| Compound | Space group | Theory | Remark | net spin moment [μ_B/atom] |
|---|---|---|---|---|
| ZrMo3Fe3Si6 | Cmm2, orthorhombic | GGA-PBEsol | not the ground state | 0.50 |